formula  space group  case  functional  remark  initial-state Ge 2p core-level shift (CLS) in binding energy vs. pristine bulk, mean over 3 atoms 2.6 Å from the defect centre [eV]  initial-state Ge 2p core-level shift (CLS) in binding energy vs. pristine bulk, mean over 3 atoms 3.1 Å from the defect centre [eV]  initial-state Ge 2p core-level shift (CLS) in binding energy vs. pristine bulk, mean over 5 atoms 4.0 Å from the defect centre [eV]  initial-state Ge 2p core-level shift (CLS) in binding energy vs. pristine bulk, mean over 2 atoms 4.3 Å from the defect centre [eV]  initial-state Ge 2p core-level shift (CLS) in binding energy vs. pristine bulk, mean over 3 atoms 4.7 Å from the defect centre [eV]
diamond-cubic Ge  Fd-3m  Al on Ge's site next to N on Ge's site, at the measured lattice, charge 0  r²SCAN  such values missed their lab check; one k-point can split like atoms by about 0.3 eV  0.86  -0.41  0.10  -0.15  0.13